Calculated properties

tetragonal In3Ga2N5 in I-4m2 by GFN1-xTB (tight binding) -> elastic constant C44 46.06 GPa, Voigt-Reuss-Hill Poisson ratio ν_VRH 0.311, Vickers hardness (empirical model) 5.593 GPa, vL (polycrystal) 4.735 km s⁻¹, polycrystalline transverse sound velocity 2.482 km s⁻¹, Debye temperature (elastic) 332.9 K
Al3Ga3P4As2 in P3m1 by HSE06 -> calculated minimum direct band gap 2.248 eV